Computed values

compound; system; functional; remark; in-plane infrared intensity I_x + I_y per cell [km/mol]
Q³ α-cristobalite SiO2(101) surface (4.9 SiOH nm⁻²); "band of the symmetric C-H stretch of CH3 bonded to C (mixed with the antisymmetric C-H stretch of CH3 bonded to N; one mode per cell) at the reacting site before the step O-Hf(NEtMe)(OH)2* + H2O → O-Hf(OH)3* + HNEtMe (earlier: Hf(NEtMe)4 binds at O-H and loses NEtMe as HNEtMe, then H2O replaces the grafted group's NEtMe with OH, releasing HNEtMe (twice)), 1.6 nm² cell"; GGA-PBEsol; "not checked against measurements; rough, from few k-points"; 24